DFT results

PBE+D3(BJ) run on AlGaIn2O6 [Cm] finished: mean electron mass = 0.22 electron masses
GW (G0W0 from LDA) run on Be2CdN2 [P-3m1] finished: calculated band gap = 2.5 eV